HgZn2Te3 [Cc] by r2SCAN+rVV10 → ionisation energy of a hydrogen-like donor 5.8 meV, donor Bohr radius 93.1 Å, static relative permittivity εr screening a point charge 13.4